Simulation summary

MACE-MPA-0 (machine-learned potential) gives ordered Ge0.25Si0.75 (space group I-42d) (-3% uniaxial strain along [100]) an average volume per atom of 21 Å³ per atom.
M06 gives MgSe (space group P42/mnm) (+1.6% biaxial strain in the (100) plane) a theoretical E_gap of 4.3 eV. In the lab, unstrained MgSe (zinc blende, F-43m) shows a band gap of 4.05 eV (300 K).
DFT (r2SCAN) predicts that Ag3TiF7 (space group R3m) has a low-frequency dielectric constant of 9.
SevenNet-0 (machine-learned potential) predicts that MgCdInBi (space group Pmmm) has a highest Γ-point phonon frequency of the simulation cell of 137.7 cm^-1.
DFT (r2SCAN) predicts that CsCl-type RhAl (remark: without LO-TO splitting) has a highest optical phonon frequency at Γ of 290 cm^-1.
hybrid DFT (HSE06) gives MoRh2Si (space group P4/mmm) a theoretical E_gap of 0.0 eV.
DFT (r2SCAN) gives ordered Ga0.4Al0.6P (space group R3m) (at 4 GPa) a lowest optical-branch frequency at the BZ center (negative for an imaginary mode) of 67.33 cm^-1, an average ε∞ of 8.015, a mean long-wavelength refractive index of 2.831 and a ne − no of -0.015.
DFT (PBEsol) gives TaPtTl (space group F-43m) a bulk modulus B0 of 172 GPa.